gaseous Si(CH2tBu)(OMe)2, name: dimethoxo(neopentyl)silicon; ωB97M-V//ωB97X-D3(BJ) (remark: not checked against measurements); adiabatic ionisation energy: 5.50 eV
gaseous GeCl3(OiPr), name: trichloro(isopropoxy)germane; PBE0-D3(BJ)//ωB97X-D3(BJ) (remark: not checked against measurements; the ion is at best metastable); adiabatic ionisation energy: 9.69 eV
gaseous CH3NHCHCH3; ωB97M-V//ωB97X-D3(BJ) (remark: not checked against measurements); adiabatic ionisation energy: 5.29 eV
gaseous C6H5O (SMILES Oc1[c]cccc1); ωB97M-V//ωB97X-D3(BJ) (remark: not checked against measurements); adiabatic ionisation energy: 8.42 eV
gaseous GaMe(NMe2)2, name: bis(dimethylamido)(methyl)gallium; ωB97M-V//ωB97X-D3(BJ) (remark: not checked against measurements); adiabatic ionisation energy: 7.28 eV
gaseous CrBr4, name: chromium tetrabromide; PBE0-D3(BJ)//ωB97X-D3(BJ) (remark: not checked against measurements; a ground state's spin is unsure); adiabatic ionisation energy: 9.75 eV
gaseous SO2H2, name: dihydridodioxosulfur; ωB97M-V//ωB97X-D3(BJ) (remark: not checked against measurements; the ion is at best metastable); adiabatic ionisation energy: 11.68 eV; anion vertical detachment energy: 1.57 eV
gaseous SnCl3(py), name: trichloro(pyridine)tin; ωB97M-V//ωB97X-D3(BJ) (remark: not checked against measurements); adiabatic ionisation energy: 6.38 eV